Task: estimate the r2SCAN+rVV10 result for Ba3ThN2Br (space group R3m).
Answer: first-step magnesium uptake by weight of starting material 9.7 %

Task: estimate the DFT-r2SCAN result for TaSrN2 (space group R-3m).
Answer: first-step magnesium uptake by weight of starting material 1.6 %

Task: estimate the DFT-r2SCAN result for Sc3CuO (space group Pm-3m).
Answer: first-step magnesium uptake by weight of starting material 151.1 %